Formula, System, Theory, Remark, "log10 of the site-normalized net reaction rate in s⁻¹ at 150 °C, with competing channels neglected", "log10 of the site-normalized net reaction rate in s⁻¹ at 250 °C, with competing channels neglected", "log10 of the site-normalized net reaction rate in s⁻¹ at 350 °C, with competing channels neglected", "log10 of the site-normalized net reaction rate in s⁻¹ at 450 °C, with competing channels neglected"
α-cristobalite SiO2(101) with 4.9 NH2 per nm², "reaction Mo(CO)6 → Mo(CO)5* + CO, 1.63 nm² cell, gas at 10 Pa", transition-state theory on r2SCAN+rVV10, "this method missed its lab check on sticking probabilities; the slab has a lower form; the surface is metastable, as it has a lower form", -7.9, -6.4, -5.4, -4.6